Simulation summary

Formula; Space group; measured; Functional; Minimum direct band gap (evGW0) [eV]
ScAlTa2O8; Cm; -; evGW0 from r2SCAN; 7.02
defect chalcopyrite HgGa2S4; No. 82; smallest direct gap = 2.85 eV (single crystal, 300 K, approximate, onset of direct transitions, Schottky barrier photosensitivity spectrum); evGW0 from r2SCAN; 3.14
InGaI2; Amm2; -; evGW0 from PBE; 2.18
CsTaSeF4; Ama2; -; evGW0 from r2SCAN; 3.86
cubic SrOsCdH6; No. 216; -; evGW0 from PBE; 4.05
monoclinic Mg2VN3; No. 12; -; evGW0 from r2SCAN; 1.35
monoclinic TaO(AsO4); No. 14; -; evGW0 from r2SCAN; 6.38
CdSiP2 chalcopyrite; -; smallest direct gap = 2.71 eV (chalcopyrite, 90 K, thermoreflectance); evGW0 from PBE; 2.10
tetragonal TlPb2Ta3O10; No. 123; -; evGW0 from r2SCAN; 4.63
orthorhombic NaCaSb; No. 62; -; evGW0 from r2SCAN; 2.39
rhombohedral Sr3SnS4; No. 160; -; evGW0 from PBE; 2.11